Computed values

- orthorhombic CrW3 [Cmmm]: SevenNet-l3i5 (machine-learned potential) lowest optical phonon frequency at Γ (imaginary shown as negative) 70.69 cm^-1